Calculated properties

[r2SCAN ΔSCF on r2SCAN+rVV10 geometries] bare (010) face of beta-Ga2O3, surface Ga atom (bonded to H and 3 O; 0.1 Å above the adsorbate-free surface's top heavy atom) beside reacted GeH4 (split into GeH3 (on O) and H (on Ga)), coverage 0.73 per nm² (remark: its lab check passed, but had no case like this; the surface is metastable, as it has a lower form; its calibration, in a metal, may not carry over; other products may be lower): Ga 2p3/2 core-level binding energy (CLBE, from the surface's pre-adsorption vacuum level, aligned to one measured peak) = 1123.06 eV
[HSE06 ΔSCF on r2SCAN+rVV10 geometries] α-quartz SiO2(10-10) with 7.6 vicinal ≡Si-OH per nm², Ga atom (bonded to 3 C, and to O of the surface) of intact adsorbed GaMe3, coverage 0.76 per nm² (remark: its lab check passed, but had no case like this; its calibration, in a metal, may not carry over): Ga 2p3/2 core-level binding energy (CLBE, from the surface's pre-adsorption vacuum level, aligned to one measured peak) = 1122.03 eV
[r2SCAN ΔSCF on r2SCAN+rVV10 geometries] clean (110) surface of GaAs, surface Ga atom (bonded to 3 As, and to O of the adsorbate; 0.5 Å below the adsorbate-free surface's top heavy atom) beside intact adsorbed HCOOH, coverage 0.74 per nm² (remark: its lab check passed, but had no case like this; its calibration, in a metal, may not carry over): Ga 2p3/2 core-level binding energy (CLBE, from the surface's pre-adsorption vacuum level, aligned to one measured peak) = 1122.03 eV